Calculated properties

## hcp Re [P6₃/mmc], -2.4% equibiaxial strain in (0001)
DFT (PBEsol) results
remark: doubtful
mean Fermi speed: 5.946 10⁵ m/s

## CsCl-type PdBe
DFT (r2SCAN) results
remark: doubtful
mean Fermi speed: 6.292 10⁵ m/s

## Sn₂Ir [Fm-3m]
DFT (PBE) results
remark: doubtful
mean Fermi speed: 7.012 10⁵ m/s

## α-Ta₂C
DFT (PBE) results
remark: doubtful
mean Fermi speed: 4.053 10⁵ m/s

## B2 PdCu
DFT (PBEsol) results
mean Fermi speed: 3.686 10⁵ m/s
polycrystalline shear modulus in the Voigt-Reuss-Hill approximation: 53.34 GPa
E_VRH: 146.0 GPa
elastic modulus C11: 208.8 GPa
elastic modulus C12: 173.1 GPa
elastic modulus C44: 106.3 GPa

## PbGaSnH [P3m1]
DFT (r2SCAN) results
mean Fermi speed: 6.346 10⁵ m/s

## CuNb [P6₃/mmc]
DFT (PBEsol) results
mean Fermi speed: 2.880 10⁵ m/s

## Ga₃Ta [I4/mmm], +2.4% biaxial strain in (001), no Poisson relaxation
DFT (PBEsol) results
remark: doubtful
mean Fermi speed: 3.692 10⁵ m/s